DFT results

compound, symmetry, system, theory, remark, result
clean NiAl(110) slab, -, "F atom (bonded to Ta, and to Al of the surface; one of 2 alike) of intact adsorbed TaF5, coverage = 1.08/nm2", PBEsol ΔSCF on r2SCAN+rVV10 geometries, not checked against measurements, "ΔE_B(F 1s) vs. TaF5(g) (F bound to Ta, 1.88 Å from its heavy neighbor) after adding the work function Φ of the adsorbate-free surface -2.66 eV"
bare TiSi2 (001) substrate (C54 phase), -, "F atom (bonded to Ti of the surface; one of 2 alike) of reacted MoF6 (split into F4Mo (on Si and Ti) and 2 × F (on Ti)), coverage = 0.64/nm2", PBEsol ΔSCF on r2SCAN+rVV10 geometries, "not checked against measurements; the thin slab distorts; the surface is metastable, as it has a lower form; other products may be lower", F 1s binding energy shift relative to F bonded to Mo in gas-phase MoF6 (work function of the adsorbate-free surface added) -5.57 eV
monoclinic hafnium oxide, -, "(F(i)–F(O)) defect complex, charge 0, on the O site with 3 Hf at 2.04 to 2.14 Å, atom: F with 1 F at 2.21 Å, 3 Hf at 2.24 to 2.47 Å and 7 O at 2.36 to 2.85 Å, part of the defect", PBEsol ΔSCF on r2SCAN geometries, "such values missed their lab check, which had only other elements", F 1s XPS chemical shift vs. F on the O site (q = +1) -1.73 eV
F-terminated amorphous Al2O3 (7.2 F nm⁻²), -, "F atom (bonded to Al of the surface) of reacted XeF2 (split into Xe (with no bond to the surface) and 2 × F (on Al)), coverage = 0.90/nm2", HSE06 ΔSCF on r2SCAN+rVV10 geometries, "not checked against measurements; one small patch, and a learned potential made the glass; the surface is metastable, as it has a lower form; other products may be lower", F 1s BE shift (reference: F attached to Xe in XeF2 vapor) -0.58 eV
quartz (silica), No. 154, "(V(Si)–F(O)) defect complex, charge -1, atom: F with 1 Si at 1.58 Å, part of the defect", PBEsol ΔSCF on r2SCAN geometries, "such values missed their lab check, which had only other elements", F 1s XPS chemical shift vs. F on the O site (q = +1) -4.44 eV
Ru(0001)-(2×2) with 0.25 ML of O in hcp sites, -, "F atom (bonded to 3 Ru of the surface) of reacted NF3 (split into FN (on Ru) and 2 × F (on Ru)), coverage = 0.99/nm2", PBEsol ΔSCF on r2SCAN+rVV10 geometries, not checked against measurements; other products may be lower, F 1s binding energy shift relative to F bonded to N in gas-phase NF3 (work function of the adsorbate-free surface added) -6.29 eV
clean RuAl(110) slab, -, "F atom (bonded to Al and 2 Ru of the surface) of reacted SF4 (split into FS (on Ru), F (on Al) and 2 × F (on Al and Ru)), coverage = 1.00/nm2", PBEsol ΔSCF on r2SCAN+rVV10 geometries, not checked against measurements; other products may be lower, "F 1s core-electron binding energy (CEBE) shift, with the work function of the surface without adsorbate added, vs. the mean CEBE of the inequivalent F atoms attached to S in an isolated SF4 molecule -4.78 eV"
(111) surface of iridium with 25% of its fcc hollows occupied by oxygen in a 2×2 superstructure, -, "F atom (in C4F5; bonded to C; F-C 1.30 Å) of reacted hexafluorobutadiene (split into F (on Ir) and C4F5 (on Ir and O)), coverage = 0.98/nm2", PBEsol ΔSCF on r2SCAN+rVV10 geometries, not checked against measurements; other products may be lower, "ΔE_B(F 1s) vs. C4F6(g) (F bound to C, 1.31 Å from its heavy neighbor) after adding the work function Φ of the adsorbate-free surface -2.35 eV"
4H-SiC, P63mc, "F on C's site next to interstitial O, 4H polytype, charge +1, on the C site with 4 Si at 1.89 Å, atom: F with 2 Si at 1.74 to 1.76 Å and 1 O at 2.07 Å, part of the defect", HSE06 ΔSCF on r2SCAN geometries, "such values missed their lab check, which had only other elements", F 1s XPS chemical shift vs. F on the C site (q = +1) -0.06 eV
wurtzite gallium nitride, -, "(F(i)–F(N)) defect complex, charge +1, atom: F with 2 Ga at 1.85 to 1.91 Å and 1 F at 2.13 Å, part of the defect", r2SCAN ΔSCF, "such values missed their lab check, which had only other elements", F 1s XPS chemical shift vs. F on the N site (q = +2) -1.46 eV; initial-state contribution to the F 1s core-level shift relative to substitutional F on the N site in charge state +2 -2.13 eV; final-state component of the F 1s CLS (vs. F_N with q = +2) 0.67 eV
rutile SnO2, P42/mnm, "F on O's site next to a vacancy of O, charge +1, atom: F with 3 Sn at 2.07 to 2.27 Å, part of the defect", PBEsol ΔSCF on r2SCAN geometries, "such values missed their lab check, which had only other elements", F 1s XPS chemical shift vs. F on the O site (q = +1) -0.54 eV
bare amorphous InGaZnO4, -, "F atom (bonded to B, and to Zn of the surface) of intact adsorbed BF3, coverage 0.86 per nm²", HSE06 ΔSCF on r2SCAN+rVV10 geometries, "not checked against measurements; one small patch, and a learned potential made the glass", F 1s BE shift (reference: F attached to B in BF3 vapor) -3.08 eV
diamond cubic silicon, No. 227, "(F(i)–N(Si)) defect complex, charge 0, atom: F with 1 Si at 1.62 Å, part of the defect", HSE06 ΔSCF on r2SCAN geometries, "such values missed their lab check, which had only other elements; one k-point can split like atoms by about 0.3 eV", F 1s BE shift referenced to the F_i defect with charge +1 -2.45 eV
bare Mo(110), -, "F atom (bonded to 3 Mo of the surface) of reacted SiF4 (split into F3Si (on Mo) and F (on Mo)), coverage 0.89 per nm²", RPBE ΔSCF on r2SCAN+rVV10 geometries, not checked against measurements; other products may be lower, F 1s binding energy shift relative to F bonded to Si in gas-phase SiF4 (work function of the adsorbate-free surface added) -5.30 eV
"AlN(10-10), with one NH2 on each top Al and one H on each top N", -, "F atom (in F5W; bonded to W; accepting 2 H bonds from N; one of 4 alike) of the adsorbed product of the step N-H* + WF6 → N-WF5* + HF, coverage 1.08 per nm²", PBEsol ΔSCF on r2SCAN+rVV10 geometries, not checked against measurements; the product may have lower forms, F 1s BE shift (reference: F attached to W in WF6 vapor) -4.66 eV
CaF2 (calcium fluoride), No. 225, "(H(i)–V(Ca)) defect complex, charge -1, atom: F with 1 H at 1.11 Å, 1 F at 2.26 Å and 3 Ca at 2.48 to 2.53 Å, 1.1 Å from the defect", HSE06 ΔSCF on r2SCAN geometries, "such values missed their lab check, which had only other elements", F 1s core-level binding energy shift from the defect-free crystal 1.20 eV